Calculated properties

boundary diffusion of the substitutional-Ru/Al-site-vacancy pair along the Σ3 (111) symmetric tilt boundary with [1-10] tilt axis in CsCl-type IrAl; RPBE (remark: not checked against measurements; not relaxed in its magnetic state); segregation energy from the same defect in bulk IrAl (negative if bound): 0.27 eV
gallium nitride (GaN) (P6_3mc, #186), cleavage fracture along a (10-10) sheet of H_i defects, wurtzite, 3.02 H atoms/nm² (1 per 2 primitive surface cells), charge-neutral supercell, cleaved across an interlayer spacing of 1.84 Å, both faces terminated by Ga and N; PBEsol on rescaled r2SCAN geometries (remark: not checked against measurements); change in the rigid work of separation per H atom (from the pure crystal's): -3.12 eV; peak traction (in rigid separation, estimated at r2SCAN's peak opening): 26.3 GPa; relative change in the peak traction (from the pure crystal's, estimated at r2SCAN's peak opening): -27.1 %
amorphous oxide of In and Ga in the atomic ratio 3:1, In atom (bonded to 5 O; 3.46 Å from the defect) at an O vacancy holding one H (charge +1; as H on metal; the missing O was bonded to 4 In; nearest metals In at 2.2 Å, In at 2.4 Å, In at 2.6 Å, In at 2.7 Å and Ga at 2.9 Å); DFT-r2SCAN (remark: not checked against measurements; a learned potential made the glass; without the cell's charged background, about 0.2 eV higher per unit of positive charge; with the core hole its sign may differ); initial-state In 1s binding-energy shift (relative to its element's mean in the defect-free film): -0.32 eV; initial-state In 1s binding-energy shift (relative to the same atom without the defect): 0.04 eV
[Ce(C6H12NO4)(H2O)4]²⁺ in aqueous solution, dodecahedral, doublet, ligand bound by 2 alcohol OH, 1 amine N and 1 carboxyl O, protonated at coordinated alcohol O ×2; ligand, in any protonation state: bicinate; B3LYP-D4/C-PCM with 12 explicit outer waters; mean bond length from Ce to the ligand's carboxyl O: 2.442 Å; mean bond length from Ce to the ligand's alcohol OH: 2.561 Å; mean bond length from Ce to the ligand's amine N: 2.792 Å; mean bond length from Ce to water: 2.570 Å; number of hydrogen bonds donated to the outer waters: 10; number of hydrogen bonds accepted from the outer waters: 4
zinc-blende cadmium telluride (F-43m, #216), V_{Cd}–V_{Cd} complex, charge -2, atom: Cd with 3 Te at 2.76 to 2.79 Å, 5.1 Å from the defect; HSE06 ΔSCF on r2SCAN geometries (remark: such values missed their lab check, which had only other elements); core-level Cd 3d binding-energy shift (relative to the perfect crystal): 0.20 eV
lone Ag adatom at a square-microfaceted A step on Re(0001); r2SCAN+rVV10 (remark: this method missed its lab check on barriers); hopping barrier on the upper terrace: 0.108 eV; hopping barrier along the step's foot: 0.354 eV; barrier for descending the step by a hop, from its upper edge: 0.288 eV; Ehrlich-Schwoebel barrier by a hop (descent saddle less terrace saddle): 0.229 eV
amorphous oxide of In and Zn in the atomic ratio 1:1, In atom (neighbours O at 2.09, 2.15, 2.18, 2.23 and 2.55 Å; H at 1.82 Å; nearest metal Zn at 2.80 Å; 1.82 Å from the defect) at an O vacancy with one H 3.4 Å away (charge -1; as H on metal; the missing O was bonded to 3 In and 1 Zn; the metals nearest to the vacant site are Zn at 1.6 Å, In at 1.9 Å, In at 1.9 Å, In at 2.8 Å and In at 3.4 Å); r2SCAN ΔSCF (remark: not checked against measurements; a learned potential made the glass; it may ionize in a larger cell; metals trap two of the electrons, and in HSE06 such forms are almost never as stable as charge +1; without the cell's charged background, about 0.2 eV higher per unit of positive charge); core-level In 3d binding-energy shift (relative to its element's mean in the defect-free film): -0.08 eV
Al7BN8 (Cm, #8), Ta_{i}, ordered structure, atoms exchanged with the bulk elements; rev-vdW-DF2 with HSE06 band edges (remark: a lower state may be missing; the guest may have taken a host atom's site; an unsure finite-size correction; not checked against measurements); formation energy with Fermi level in mid gap: 3.95 eV; most stable charge with Fermi level in mid gap: 3 e
α-alumina (R-3c, #167), Ru_{i}, charge +3, spin 1/2, about C1 symmetry, nucleus: Al with 6 O at 1.85 to 1.92 Å and 1 Ru at 2.26 Å, part of the defect, 2.26 Å from the atom with the most spin; PBEsol on HSE06 geometries (remark: the isotropic part lacks core polarization); isotropic ²⁷Al hyperfine coupling a: -7.42 MHz; axial ²⁷Al hyperfine coupling b (A∥ = a + 2b): 0.85 MHz
polar orthorhombic hafnium oxide (Pca2_1, #29), Si_{Hf}–Sr_{Hf} complex, most stable configuration of each charge state; DD-r2SCAN (remark: not checked against measurements); relaxation volume (charge -2, Fermi level at the valence band top): 10.5 Å³; relaxation volume (charge -2, Fermi level at the conduction band bottom): 6.9 Å³; slope of the formation energy with tensile biaxial strain in the (001) plane (charge -2, Fermi level at the valence band top): -202 meV/%; slope of the formation energy with tensile strain under uniaxial stress along [100] (charge -2, Fermi level at the valence band top): -26 meV/%
zinc-blende aluminum arsenide, Te_{As}–V_{Al} complex, most stable configuration of each charge state; DFT-HSE06 (remark: it may have changed its form; not checked against measurements); change in formation energy at -2% biaxial strain in the (001) plane in the most favourable orientation (charge -1, Fermi level at the valence band top): -166 meV
amorphous-phase Zn2SiO4, reaction Si-O + NH3 → Si-NH2 + H-O of one molecule with one Si-O bond, at one 1.65 Å bond picked for a low product, with the attacked Si bonded to 4 O, and the leaving O to 1 Si and 2 Zn at angles of 119° and 123° to the bond, with the molecule beside it, before it reacts; r2SCAN+rVV10 (remark: a learned potential made the glass; other bonds change too); distance from the attacked Si to the leaving O: 1.62 Å; distance from the attacked Si to the molecule's N: 3.05 Å; distance from the molecule's N to the transferred H: 1.02 Å; distance from the leaving O to the transferred H: 2.24 Å
ordered Hf0.5Zr0.5O2 (Pc, #7), V_{O}–V_{Zr} complex, O site, CN = 1 Hf + 2 Zr, ⟨d⟩ = 2.11 Å, M = 0 μB (q = -2) and 1 μB (q = -3); DD-r2SCAN (remark: such barriers missed their lab check, and real ones can be far lower); classical capture barrier from the configuration-coordinate curves (electron capture at charge -2): 0.01 eV; Marcus capture barrier (electron capture at charge -2): 0.01 eV
N2H4/Rh(111) (methylcyclopentadienyl precoverage 1.9 nm⁻²), lateral cell area: 1.57 nm²; r2SCAN+rVV10//rev-vdW-DF2 (remark: the same calculation in rev-vdW-DF2 missed its lab check on clean surfaces; the slab's lower magnetic state isn't used); adsorption energy (negative if bound): -1.30 eV
amorphous oxide with a metal composition of In:Ga:Zn = 1:1:2, Zn atom (bonded to 3 O; to 4 O without the defect; 1.72 Å from the defect) (the higher in coupling of 2 such) at an O vacancy (charge 0; the missing O was bonded to 1 Ga and 3 Zn; nearest metals Ga at 1.4 Å, Zn at 1.7 Å, Zn at 1.7 Å, Zn at 2.3 Å and Zn at 3.3 Å); LAK on r2SCAN geometries (remark: such values missed their lab check; a learned potential made the glass); quadrupole coupling C_Q of ⁶⁷Zn: 26.0 MHz
amorphous oxide of In and Zn in the atomic ratio 1:3, Zn atom (bonded to 5 O; 3.41 Å from the defect) at an O vacancy with one H 3.9 Å away (charge -1; as H on metal; the missing O was bonded to 1 In and 3 Zn; the metals nearest to the vacant site are Zn at 1.5 Å, Zn at 1.7 Å, Zn at 1.8 Å, Zn at 2.6 Å and Zn at 2.9 Å); LAK on r2SCAN geometries (remark: such values missed their lab check; a learned potential made the glass; metals trap two of the electrons, and in HSE06 such forms are almost never as stable as charge +1); quadrupole coupling C_Q of ⁶⁷Zn: 10.2 MHz
H2PO4⁻ attack on a Ga(OH)2(H2O)-OGa(OH)2(H2O) cluster representing Ga2O3 with Ga–O bond rupture in aqueous medium, 3 additional explicit waters, etchant concentration 1 mol/L, via initial coordination of the entering group to the metal; r2SCAN-D4/SMD//B3LYP-D4 (remark: this method missed its lab check; includes the metal's uptake of water; the metal may hold too few waters; forms with a further bridge, which can be much lower, were left out); Gibbs energy of the product complex relative to the separated reactants (25 °C): -48.8 kJ/mol
hexagonal La2O3 (P-3m1), Sn on La's site, net spin 1 μB at charge -2 and 0 μB at charge -3; DFT-r2SCAN (remark: one charge is never the lowest (negative U); the same atoms are lower as another defect; the host also self-traps holes; such values missed their lab check); emission width at 0 K (hole capture at charge -3): 0.39 eV
the reaction Mo(acac)3* → Mo(CH3C(O)CC(CH3)O)(acac)2* + H* on Mo(110) precovered with 14.3 Zn per nm², 1.75 nm² cell, acac: acetylacetonate; r2SCAN+rVV10//rev-vdW-DF2 (remark: the same calculation in rev-vdW-DF2 missed its lab check on clean surfaces' barriers); activation barrier from the adsorbed reactant: 2.10 eV; energy of the transition state relative to the gas-phase reactant: 1.31 eV
bare Co(0001) following hydrogen adsorption, 1.6 × 10¹⁴ cm⁻² H added, reaction H(g) → H(surface), A = 0.63 nm² per surface cell; rev-vdW-DF2//r2SCAN+rVV10 (remark: r2SCAN+rVV10 missed its lab check); mean reaction energy (from zero up to this coverage): -2.96 eV
polar orthorhombic (Pca21) HfO2 with Sr on 6.25% of the cation sites and Mo on 6.25% of the cation sites, stress-free, one quasi-random Hf28Sr2Mo2O64 cell; r2SCAN+rVV10; mean Born effective charge of Sr: 2.64 e; mean Born effective charge of Hf: 5.26 e; mean Born effective charge of Mo: 6.30 e; mean Born effective charge of O: -2.58 e
GaMe3 adsorbed on bare β-Si3N4(10-10), undissociated, 0.76 molecules/nm²; r2SCAN+rVV10 (remark: not checked against measurements; partly dissociated, with a bond stretched by over 18%; at best metastable, as a reacted form is lower in r2SCAN+rVV10); adsorption energy (negative if bound): -1.44 eV
bixbyite indium oxide, Bi_{In}, In site with C2 symmetry, charge state +2; DFT-PBEsol; distance from Bi to O (the 2 nearest O): 2.11 Å; stretching force constant between Bi and O (the 2 nearest O): 9.5 eV/Å²; distance from Bi to O (the 3rd to 4th nearest O): 2.15 Å; stretching force constant between Bi and O (the 3rd to 4th nearest O): 7.6 eV/Å²; distance from Bi to O (the 5th to 6th nearest O): 2.18 Å; stretching force constant between Bi and O (the 5th to 6th nearest O): 6.3 eV/Å²
the reaction CH3CHCH2N(CH3)CH3* → CH3CHCH2* + N(CH3)2* on Al-terminated Ni2Al3(10-11); optB88-vdW//rev-vdW-DF2 (remark: the same calculation in rev-vdW-DF2 missed its lab check); activation barrier from the adsorbed reactant: 1.13 eV